Simulation summary

Calculations on LaIn2BiTe3S (Pm) with DFT (PBEsol) (remark: doubtful: the cell and its end members may not have kept one structure) yield an energy of mixing from LaIn2BiTe4 and LaIn2BiS4 in the P2/m structure of 25.66 meV/atom.